First-principles data

crystal & case & method & remark & number of broken back bonds in the cell \\
\hline
fluorinated alpha-Al2O3(0001) with 15.3 bridging F/nm², following adsorption of 4.4 HF/nm² & 1.37 nm² supercell & r2SCAN+rVV10 & a rebuilt layer, which a real surface needn't reach & 11 \\
N-covered Mo(211) at a coverage of 2.1 N atoms/nm², starting from the clean surface & 0.97 nm² supercell & r2SCAN+rVV10 & its electronic state is in doubt; r2SCAN+rVV10's magnetism here may be an artefact & 0 \\